First-principles data

With r2SCAN, we obtain for the Mg–Sc complex (Mg_Ga–Sc_Ga) in gallium nitride a lowest energy found relative to the nearest pair (charge -1, 4.5 Å apart) of 0.00 eV. With r2SCAN, we obtain for the Ca–Ga complex (Ca_Al–Ga_Al) in aluminum nitride a lowest energy found relative to the nearest pair (charge -1, 4.37 Å apart) of -0.05 eV. Calculations on F on O's site next to Sc on Zr's site in monoclinic ZrO2 (space group P21/c) with r2SCAN yield a lowest energy found relative to the nearest pair (charge 0, 4.91 Å apart) of 0.29 eV and a lowest energy found relative to the nearest pair (charge 0, 5.02 Å apart) of 0.31 eV. Calculations on the Al–B complex (Al_Si–B_Si) in β-silicon nitride with r2SCAN yield a lowest energy found relative to the nearest pair (charge -2, 3.89 Å apart) of -0.08 eV. Calculations on the S–Si complex (S_O–Si_Zn) in zinc oxide with r2SCAN yield a lowest energy found relative to the nearest pair (charge +2, 3.23 Å apart) of -0.42 eV, a lowest energy found relative to the nearest pair (charge +2, 3.79 Å apart) of -0.65 eV and a lowest energy found relative to the nearest pair (charge +2, 4.57 Å apart) of -0.73 eV. Calculations on the Al–Te complex (Al_Si–Te_Si) in silicon with r2SCAN yield a lowest energy found relative to the nearest pair (charge +1, 3.85 Å apart) of 0.67 eV, a lowest energy found relative to the nearest pair (charge +1, 4.52 Å apart) of 0.74 eV and a lowest energy found relative to the nearest pair (charge +1, 5.45 Å apart) of 0.83 eV. With r2SCAN, we obtain for the As–Si complex (As_C–Si_C) in diamond (carbon) a lowest energy found relative to the nearest pair (charge +1, 2.52 Å apart) of -2.02 eV, a lowest energy found relative to the nearest pair (charge +1, 2.95 Å apart) of -2.13 eV and a lowest energy found relative to the nearest pair (charge +1, 3.56 Å apart) of -1.96 eV. With r2SCAN, we obtain for the Al–Al complex (Al_Hf–Al_Hf) in monoclinic hafnium oxide a lowest energy found relative to the nearest pair (charge -2, 4.54 Å apart) of 0.03 eV. With r2SCAN, we obtain for Be on Ga's site next to Si on Ga's site in CuAu-I ordered InGaAs2 (space group P-4m2) (an ordered alloy) (remark: Be_Ga–Si_Ga(0) can rearrange into a lower defect) a lowest energy found relative to the nearest pair (charge 0, 5.87 Å apart) of 0.05 eV and a lowest energy found relative to the nearest pair (charge 0, 5.92 Å apart) of 0.05 eV. With r2SCAN, we obtain for the Mg–O complex (Mg_Ga–O_P) in gallium phosphide a lowest energy found relative to the nearest pair (charge 0, 4.52 Å apart) of 1.10 eV. Calculations on the In–Si complex (In_Ga–Si_Ga) in beta-gallium oxide (space group #12) with r2SCAN yield a lowest energy found relative to the nearest pair (charge +1, 4.47 Å apart) of 0.07 eV. With r2SCAN, we obtain for the B–In complex (B_Ge–In_Ge) in germanium a lowest energy found relative to the nearest pair (charge -2, 4.01 Å apart) of 0.03 eV, a lowest energy found relative to the nearest pair (charge -2, 4.71 Å apart) of 0.07 eV and a lowest energy found relative to the nearest pair (charge -2, 5.68 Å apart) of 0.02 eV.